Q: What does r2SCAN+rVV10 shifted to the HSE06 gap give for C10H6CrO5 [P-1]?
A: The onset of direct absorption at 1 per μm is 3.39 eV, the calculated onset above band gap is 0.02 eV, the onset of direct absorption at 10 per μm is 3.51 eV, the direct absorption at 589 nm is 0.00 per μm and the efficiency of an ideal solar cell 0.5 μm thick by direct absorption is 1.7 %.

Task: estimate the r2SCAN+U shifted to the HSE06 gap result for RbMnP3O9 [R3].
Answer: onset of direct absorption at 1 per μm 6.45 eV, calculated onset above band gap 1.17 eV, onset of direct absorption at 10 per μm 8.46 eV, direct absorption at 589 nm 0.00 per μm and efficiency of an ideal solar cell 0.5 μm thick by direct absorption 0.0 %

Q: What does r2SCAN shifted to the HSE06 gap give for Cu3TaSe2S2 [Cmm2]?
A: The onset of direct absorption at 1 per μm is 3.20 eV, the calculated onset above band gap is 0.60 eV, the onset of direct absorption at 10 per μm is 3.35 eV, the direct absorption at 589 nm is 0.00 per μm and the efficiency of an ideal solar cell 0.5 μm thick by direct absorption is 2.3 %.

Task: estimate the r2SCAN+rVV10 shifted to the HSE06 gap result for C13H18BrNO2 [P21].
Answer: onset of direct absorption at 1 per μm 5.27 eV, calculated onset above band gap 0.07 eV, onset of direct absorption at 10 per μm 5.30 eV, direct absorption at 589 nm 0.00 per μm and efficiency of an ideal solar cell 0.5 μm thick by direct absorption 0.0 %

Task: estimate the r2SCAN+rVV10 shifted to the HSE06 gap result for C5H7BrO2Pd [P-1].
Answer: onset of direct absorption at 1 per μm 4.04 eV, calculated onset above band gap 0.37 eV, onset of direct absorption at 10 per μm 4.21 eV, direct absorption at 589 nm 0.00 per μm and efficiency of an ideal solar cell 0.5 μm thick by direct absorption 0.2 %

Task: estimate the r2SCAN shifted to the HSE06 gap result for NaGaCr2O8 [C2/m].
Answer: onset of direct absorption at 1 per μm 3.69 eV, calculated onset above band gap 0.08 eV, onset of direct absorption at 10 per μm 3.98 eV, direct absorption at 589 nm 0.00 per μm and efficiency of an ideal solar cell 0.5 μm thick by direct absorption 0.6 %

Q: What does r2SCAN shifted to the HSE06 gap give for Zn3(AsO4)2·4H2O [P-1]?
A: The onset of direct absorption at 1 per μm is 5.54 eV, the calculated onset above band gap is 0.34 eV, the onset of direct absorption at 10 per μm is 6.09 eV, the direct absorption at 589 nm is 0.00 per μm and the efficiency of an ideal solar cell 0.5 μm thick by direct absorption is 0.0 %.

Q: What does r2SCAN shifted to the HSE06 gap give for SrTe2O5 [P21/c]?
A: The onset of direct absorption at 1 per μm is 5.08 eV, the calculated onset above band gap is 0.19 eV, the onset of direct absorption at 10 per μm is 5.18 eV, the direct absorption at 589 nm is 0.00 per μm and the efficiency of an ideal solar cell 0.5 μm thick by direct absorption is 0.0 %.

Q: What does r2SCAN shifted to the HSE06 gap give for Cs2KCmF6 [P-1]?
A: The onset of direct absorption at 1 per μm is 7.65 eV, the calculated onset above band gap is 1.63 eV, the onset of direct absorption at 10 per μm is 7.83 eV, the direct absorption at 589 nm is 0.00 per μm and the efficiency of an ideal solar cell 0.5 μm thick by direct absorption is 0.0 %.

Q: What does r2SCAN+U shifted to the HSE06 gap give for LiGd2FeO6 [R-3]?
A: The onset of direct absorption at 1 per μm is 2.84 eV, the calculated onset above band gap is 0.18 eV, the onset of direct absorption at 10 per μm is 2.97 eV, the direct absorption at 589 nm is 0.00 per μm and the efficiency of an ideal solar cell 0.5 μm thick by direct absorption is 6.1 %.

Q: What does r2SCAN shifted to the HSE06 gap give for ZnSnWO6 [P-31c]?
A: The onset of direct absorption at 1 per μm is 4.12 eV, the calculated onset above band gap is 0.24 eV, the onset of direct absorption at 10 per μm is 4.40 eV, the direct absorption at 589 nm is 0.00 per μm and the efficiency of an ideal solar cell 0.5 μm thick by direct absorption is 0.0 %.

Q: What does r2SCAN shifted to the HSE06 gap give for BaAgHgF6 [P1]?
A: The onset of direct absorption at 1 per μm is 3.55 eV, the calculated onset above band gap is 0.52 eV, the onset of direct absorption at 10 per μm is 5.31 eV, the direct absorption at 589 nm is 0.00 per μm and the efficiency of an ideal solar cell 0.5 μm thick by direct absorption is 0.6 %.

Task: estimate the r2SCAN shifted to the HSE06 gap result for KPd2(PO4)3 [R-3].
Answer: onset of direct absorption at 1 per μm 2.94 eV, calculated onset above band gap 0.05 eV, onset of direct absorption at 10 per μm 3.03 eV, direct absorption at 589 nm 0.00 per μm and efficiency of an ideal solar cell 0.5 μm thick by direct absorption 5.3 %

Task: estimate the r2SCAN shifted to the HSE06 gap result for melilite-type La2Be2GeO7.
Answer: onset of direct absorption at 1 per μm 6.30 eV, calculated onset above band gap 0.34 eV, onset of direct absorption at 10 per μm 6.83 eV, direct absorption at 589 nm 0.00 per μm and efficiency of an ideal solar cell 0.5 μm thick by direct absorption 0.0 %

Q: What does r2SCAN shifted to the HSE06 gap give for Li7TaO6 [R3]?
A: The onset of direct absorption at 1 per μm is 6.37 eV, the calculated onset above band gap is 0.24 eV, the onset of direct absorption at 10 per μm is 6.44 eV, the direct absorption at 589 nm is 0.00 per μm and the efficiency of an ideal solar cell 0.5 μm thick by direct absorption is 0.0 %.

Task: estimate the r2SCAN+U+rVV10 shifted to the HSE06 gap result for KInVCl6 [P-31c].
Answer: onset of direct absorption at 1 per μm 3.15 eV, calculated onset above band gap 0.18 eV, onset of direct absorption at 10 per μm 3.28 eV, direct absorption at 589 nm 0.00 per μm and efficiency of an ideal solar cell 0.5 μm thick by direct absorption 2.2 %